{"formula": "bare Mo(110) surface", "case": "surface Mo atom (bonded to 10 Mo, and to S of the adsorbate; level with the adsorbate-free surface's top heavy atom) beside reacted SF6 (split into S (on Mo) and 6 × F (on Mo)), coverage 0.89 per nm²", "xc": "r2SCAN on r2SCAN+rVV10 geometries", "remark": "other products may be lower", "initial-state Bader charge of Mo (no core hole) [e]": 0.24, "Mo Bader charge (core-hole state, incl. hole charge) [e]": -0.22}